Simulation summary

- reaction Ni(EtCp)2* → Ni(EtCp)* + (EtCp)* on Al/Ni-terminated NiAl(110) precovered with 1.8 CH3CH(CH2)CH3 per nm², simulation cell of 1.64 nm² in the surface plane: rev-vdW-DF2 (remark: DFT didn't follow the whole path) Ni-C distance in the transition state (breaking bond) 2.10 Å, magnitude of the transition state's imaginary frequency (rigid slab) 34 cm-1, net Bader charge on the adsorbate in the transition state -0.15 e, zero-point correction to the forward barrier -0.05 eV
- ligand-elimination step Ni(CH₂CHCH₂)* + H* → Ni* + CH₃CHCH₂* on Ni(111): rev-vdW-DF2 (remark: the saddle is only one stage's, and another may be higher; DFT didn't follow the whole path) Ni-C distance in the transition state (breaking bond) 1.96 Å, C-H distance in the transition state (forming bond) 1.75 Å, magnitude of the transition state's imaginary frequency (rigid slab) 573 cm-1, net Bader charge on the adsorbate in the transition state -0.13 e, zero-point correction to the forward barrier -0.06 eV
- reaction Ni(Cp)* → Ni* + (Cp)* on Ni/Si-terminated NiSi(111) precovered with 10.4 O per nm², simulation cell of 1.16 nm² in the surface plane: rev-vdW-DF2 (remark: the layer has a lower arrangement that the search missed; the saddle has no imaginary mode on a rigid slab; the surface itself rearranges; counts from the reactant's rearranged layer; the top may be too high, as its layer is in a higher form than the reactant's; the search may have missed a lower arrangement of the layer; may include a further rebuilding of the surface) Ni-C distance in the transition state (breaking bond) 3.00 Å, net Bader charge on the adsorbate in the transition state -0.70 e, zero-point correction to the forward barrier -0.01 eV
- reaction Ni(CO)* → Ni* + CO* on Ni-terminated δ-Ni2Si(100) (axes b < a < c) precovered with 15.3 Si per nm², simulation cell of 1.05 nm² in the surface plane: rev-vdW-DF2 (remark: the barrier may be far too high, as the path may not begin at the reactant's lowest pose) Ni-C distance in the transition state (breaking bond) 2.46 Å, magnitude of the transition state's imaginary frequency (rigid slab) 77 cm-1, net Bader charge on the adsorbate in the transition state -0.93 e, zero-point correction to the forward barrier -0.03 eV